Calculated properties

Formula; Space group; Functional; Result
LiSi₆N₄; #1; r2SCAN; "density 2.71 g/cm³; energy above competing phases 73 meV/atom; cohesive energy 5.28 eV/atom"
Zr2Si3Sb; Cmcm; r2SCAN; "density 5.81 g/cm³; energy above competing phases 4 meV/atom; cohesive energy 5.30 eV/atom; states at Fermi level 0.23 per eV per atom"
IrMnP; #62; r2SCAN; "density 11.21 g/cm³; energy above competing phases 15 meV/atom; cohesive energy 5.19 eV/atom; states at Fermi level 0.41 per eV per atom"
CdPd; #123; r2SCAN; "density 10.75 g/cm³; energy above competing phases -51 meV/atom; cohesive energy 3.05 eV/atom; states at Fermi level 0.23 per eV per atom"
Be₄ZnS₅; #4; r2SCAN; "density 2.82 g/cm³; energy above competing phases 14 meV/atom; cohesive energy 4.29 eV/atom"
Cd₂Rh₄CoSiB₂; #127; r2SCAN; "density 9.97 g/cm³; energy above competing phases 41 meV/atom; cohesive energy 4.98 eV/atom; states at Fermi level 0.23 per eV per atom"
MoTi₄B₂HSe; #140; PBEsol; "density 6.27 g/cm³; states at Fermi level 0.28 per eV per atom"
WAuSbO₆; #5; r2SCAN+U; "density 7.22 g/cm³; energy above competing phases 172 meV/atom"
Ni₁₄TiSi; #12; r2SCAN; "density 8.68 g/cm³; energy above competing phases 56 meV/atom; cohesive energy 4.83 eV/atom; states at Fermi level 1.03 per eV per atom"
Fe₂Mn₄V₅; #139; r2SCAN; "density 6.84 g/cm³; energy above competing phases -2 meV/atom; cohesive energy 4.35 eV/atom; states at Fermi level 0.40 per eV per atom"
Ga₂Ir₃Sc; #65; r2SCAN; "density 14.38 g/cm³; cohesive energy 5.90 eV/atom; states at Fermi level 0.33 per eV per atom"
Sb₃AsTe₆; #11; r2SCAN+rVV10; "density 5.96 g/cm³; energy above competing phases 42 meV/atom; cohesive energy 2.70 eV/atom"